bare monoclinic HfO2(001), C atom (bonded to 3 H and In; one of 2 alike) of intact adsorbed InMe3, coverage 0.95 per nm² by r²SCAN on r²SCAN+rVV10 geometries (remark: the surface is metastable, as it has a lower form) => ground-state Bader charge of C -0.40 e, Bader charge on core-ionised C, counting the hole's positive charge -1.22 e, Bader electrons gained by the adsorbate upon core-hole creation (overestimates the charge transfer) 0.13
bare monoclinic ZrO2(-111), C atom (bonded to 2 C and F) of intact adsorbed hexafluorobutadiene, coverage 0.75 per nm² by r²SCAN on r²SCAN+rVV10 geometries (remark: at best metastable, as a reacted form is lower) => ground-state Bader charge of C 0.65 e, Bader charge on core-ionised C, counting the hole's positive charge -0.64 e, Bader electrons gained by the adsorbate upon core-hole creation (overestimates the charge transfer) 0.22
NH$_{2}$- and NH-covered beta-phase Si$_{3}$N$_{4}$(0001) (6.0 and 6.0 per nm², respectively), C atom (in a molecule with no bond to the surface; bonded to 2 H and 2 C) of intact adsorbed (3-aminopropyl)triethoxysilane, at a coverage of 0.67/nm² by r²SCAN on r²SCAN+rVV10 geometries => ground-state Bader charge of C 0.03 e, Bader charge on core-ionised C, counting the hole's positive charge -1.07 e, Bader electrons gained by the adsorbate upon core-hole creation (overestimates the charge transfer) 0.07
clean NiSi(010) (Pnma setting, b the shortest axis), C atom (in C4H9S; bonded to 2 H and 2 C; one of 2 alike) of reacted BuSH (split into C4H9S (on Si) and H (on Si)), at a coverage of 0.89/nm² by r²SCAN on r²SCAN+rVV10 geometries (remark: the thin slab distorts; the surface is metastable, as it has a lower form; other products may be lower; the hole is probably overscreened in this small cell) => Bader charge on core-ionised C, counting the hole's positive charge -1.06 e, Bader electrons gained by the adsorbate upon core-hole creation (overestimates the charge transfer) 0.33
Ru(0001), with a full layer of H in fcc hollows, C atom (bonded to 2 H and C, and to 2 Ru of the surface) of intact adsorbed C2H2, coverage 0.99 per nm² by r²SCAN on r²SCAN+rVV10 geometries (remark: at best metastable, as a reacted form is lower; a bond of the surface opens) => ground-state Bader charge of C -0.23 e, Bader charge on core-ionised C, counting the hole's positive charge -1.22 e, Bader electrons gained by the adsorbate upon core-hole creation (overestimates the charge transfer) 0.80
bare Ta(110), C atom (in CO; bonded to O, and to 3 Ta of the surface) of reacted CO2 (split into CO (on Ta) and O (on Ta)), coverage 0.81 per nm² by r²SCAN on r²SCAN+rVV10 geometries (remark: other products may be lower) => ground-state Bader charge of C -0.41 e, Bader charge on core-ionised C, counting the hole's positive charge -0.79 e, Bader electrons gained by the adsorbate upon core-hole creation (overestimates the charge transfer) 0.99
hydroxylated bixbyite In2O3(111), with 3.4 bridging OH per nm², C atom (in C9H17N2Zr; bonded to 3 H and N; 0.9 Å above the adsorbate-free surface's top heavy atom) of the adsorbed product of the step O-H* + ZrCp(NMe2)3 → O-Zr(C5H5)(NMe2)2* + HNMe2, coverage 0.56 per nm² by r²SCAN on r²SCAN+rVV10 geometries (remark: the product may have lower forms) => ground-state Bader charge of C 0.28 e, Bader charge on core-ionised C, counting the hole's positive charge -0.81 e, Bader electrons gained by the adsorbate upon core-hole creation (overestimates the charge transfer) 0.18
pristine rhodium (111) substrate, C atom (in CO; bonded to O, and to 3 Rh of the surface; one of 2 alike) of the adsorbed product of the step Co(C5H5)(CO)* → Co(C5H5)* + CO* (earlier: CoCp(CO)2 dissociates at its bond to CO), at a coverage of 1.01/nm² by r²SCAN on r²SCAN+rVV10 geometries (remark: may be in another magnetic state; the product may have lower forms) => ground-state Bader charge of C 0.75 e, Bader charge on core-ionised C, counting the hole's positive charge 0.05 e, Bader electrons gained by the adsorbate upon core-hole creation (overestimates the charge transfer) 1.17